Computed values

diamond cubic Si (Fd-3m, No. 227), substitutional gallium atom (Ga_Si), 1 out of 32
functional: optB86b-vdW
remark: doubtful: it includes the strain energy of another functional's geometry
ΔE_sub: 0.59 eV

rhombohedral ordered In0.8Ga0.2P0.4As0.6 (R3m, No. 160), tellurium on the phosphorus site (Te_P) (next to 4 In), 25% Te doping
functional: GGA-PBEsol
lattice parameter a: 4.242 Å
lattice constant c: 52.62 Å
average bond length at the dopant site (4 nearest neighbors): 2.896 Å
ΔV/V (per-atom volumes): 5.044 %